compound, symmetry, method, magnetic moment [μ_B/atom]
Mg13Cd7Zn14SnSe35, P1, HSE06, 0.00
Li3Mg2Ir, R-3m, r²SCAN, 0.00
Na2Au3Si4O8, P6/mmm, r²SCAN, 0.00
Cs2HfSe3, Cmcm, r²SCAN+rVV10, 0.00
Mg2ScO2(BO3), Pbam, r²SCAN, 0.00
FeAlCrO4, Imma, r²SCAN, 0.14
Ce8Pt2ZrO20, C2/m, r²SCAN, 0.00
HfPt4, P4/m, r²SCAN, 0.00
Al13AsP10S3, P3, r²SCAN+rVV10, 0.00
LiAl5O2N4, P2/m, r²SCAN, 0.00
chalcopyrite CuBS2, -, HSE06, 0.00
Ag2HfCl6, R-3, HSE06+D3, 0.00
Ca4NiO6, R-3c, r²SCAN, 0.00
Mn23V2O50, C2/m, r²SCAN+U+rVV10, 0.95
BaCo2B2, I4/mmm, r²SCAN, 0.00
BaSr2SiO5, I4/mcm, r²SCAN, 0.00
CdGe2O5, Pbam, r²SCAN, 0.00
TlLa3O6, Ia-3, r²SCAN, 0.00
LiBaMgAlGeN4, I-4, r²SCAN, 0.00
Sr3IrO6, P21/c, r²SCAN, 0.00
Hf(SeO3)2 (hafnium selenite), Pa-3, r²SCAN+rVV10, 0.00
CuHfTe2, P3m1, r²SCAN, 0.00
Pt3IrS4, Cmmm, r²SCAN, 0.00
rhombohedral BiAlO3, R3c, HSE06, 0.00